DFT results

Crystal	Symmetry	System	Theory	Remark	Result
ScSnTe	P4/nmm	-	r²SCAN+SOC	-	DOS near E_F (about ±0.2 eV) 0.462 states/eV per atom
Au2Cu	I4/mcm, tetragonal	-	HSEsol	doubtful	DOS near E_F (about ±0.2 eV) 0.283 states/eV per atom
HfPt2Ga	P6_3/mmc, hexagonal	-	r²SCAN+SOC	-	DOS near E_F (about ±0.2 eV) 0.373 states/eV per atom
rutile NbO2	P42/mnm	-	LDA (VWN)	-	DOS near E_F (about ±0.2 eV) 0.492 states/eV per atom
AuIn	Pm-3m, cubic	-	PBEsol+SOC	-	DOS near E_F (about ±0.2 eV) 0.431 states/eV per atom
TiZrVSe6	R3, rhombohedral	using the TiZrSnSe6 cell parameters	DFT-LDA	-	DOS near E_F (about ±0.2 eV) 0.659 states/eV per atom; spin polarization near E_F 81.45 %; largest local spin magnetic moment μ_spin 1.190 Bohr magnetons
La2Ni3Ge	P-6m2, hexagonal	-	DFT (PBEsol)	-	DOS near E_F (about ±0.2 eV) 0.669 states/eV per atom; Hill shear modulus 28.06 GPa; VRH-averaged elastic modulus E 76.76 GPa; elastic stiffness constant C11 148.7 GPa; elastic stiffness constant C12 102.8 GPa; elastic stiffness constant C13 67.99 GPa
SrCaPt3Zn	R3m, rhombohedral	at a pressure of 15 GPa	revTPSS	-	DOS near E_F (about ±0.2 eV) 0.256 states/eV per atom
Ca2CdAl7	P4mm, tetragonal	-	DFT (PBEsol)	-	DOS near E_F (about ±0.2 eV) 0.220 states/eV per atom; Hill shear modulus 32.76 GPa; VRH-averaged elastic modulus E 83.00 GPa; elastic stiffness constant C11 87.03 GPa; elastic stiffness constant C12 44.77 GPa; elastic stiffness constant C13 34.25 GPa
1T-NbSe2	-	at a pressure of 8 GPa	GFN1-xTB (tight binding)	-	DOS near E_F (about ±0.2 eV) 1.072 states/eV per atom; average Fermi velocity 2.597 10⁵ m/s
BaZnGa2Ge	I-4m2, tetragonal	-	DFT-LDA	-	DOS near E_F (about ±0.2 eV) 0.322 states/eV per atom
NiCu2	C2/m, monoclinic	using the PtCu2 cell parameters	optB88-vdW	doubtful: the average over energy may be far from the value at the Fermi level itself, and can even change the other way	DOS near E_F (about ±0.2 eV) 0.916 states/eV per atom